Calculated properties

r²SCAN+rVV10 gives Rb2CuAuBr2Cl4 [I4/mmm] a Rb 4p electron count per atom (filled states) of 6.0, a rubidium 4p band centre (filled states only, valence band top at zero) of -10.20 eV, a Cu 3d electron count per atom (filled states) of 9.6, a copper 3d band centre (filled states only, valence band top at zero) of -1.83 eV, an Au 5d electron count per atom (filled states) of 9.2 and a gold 5d band centre (filled states only, valence band top at zero) of -4.27 eV.

r²SCAN+rVV10 gives HgCd2Te2Se [Cmc21] a Te 5p electron count per atom (filled states) of 5.0, a tellurium 5p band centre (filled states only, valence band top at zero) of -2.01 eV, a Se 4p electron count per atom (filled states) of 5.1 and a selenium 4p band centre (filled states only, valence band top at zero) of -2.43 eV.